Computed values

Formula  Space group  Case  Method  Remark  Vacuum work function [eV]
CoNi3Cu3  R3m  (11-20) surface, 4.9 Å film  GGA-PBEsol  -  4.57
PtPdSi2  P21/m  (010) surface, 7.1 Å film  GGA-PBEsol  -  4.88
rhombohedral Fe₆Co(0001) surface  R-3m  11.3 Å thin film  HSE  -  3.37
CaZnIn₄  -  (110) film, ~13 Å thick, indexed on the ordered crystal's axes, outermost Ca replaced by Mg  GGA-PBEsol  -  4.05
cubic ScHfRuCo(110) surface  F-43m  8.9 Å thin film  HISS+SOC  -  4.10
CrRh2  I4/mmm  (101) surface, 12.9 Å film  r²SCAN  -  4.50
orthorhombic Nb₃CN₂(001) surface  Immm  18.8 Å thin film  r²SCAN  -  3.22
orthorhombic BaInSb(001) surface  Pnma  9.9 Å thin film  mBEEF  doubtful  3.61
orthorhombic Ti₂ZnGe₃(110) surface  Amm2  7.7 Å thin film  HSE  -  4.22
orthorhombic MgTiAu₄(010) surface  Cmmm  8.6 Å thin film  WC  -  4.89
Y₇Pd₂S₂  -  (010) film, film thickness ~15 Å, plane indexed on the ordered lattice  SG4  -  3.62
NbFe₄B₂  -  (100) film, ~8 Å thick, indexed on the ordered crystal's axes, outermost Fe replaced by Os  MS-PBEl  -  5.00